According to HSE06 ΔSCF on r²SCAN+rVV10 geometries, a C atom (in a molecule with no bond to the surface; bonded to 3 H and N; one of 6 alike) of intact adsorbed HfCp(NMe2)3 on amorphous SiO2 bearing 4.1 OH groups per square nanometer (adsorbed at a surface density of 0.69 × 10¹⁴ per cm²) (remark: its lab check passed, but had no case like this; one small patch, and a learned potential made the glass; the surface is metastable, as it has a lower form; at best metastable, as a reacted form is lower) has a core-level C 1s binding energy (from the vacuum level of the adsorbate-free surface, calibrated to one measured line) of 290.92 eV.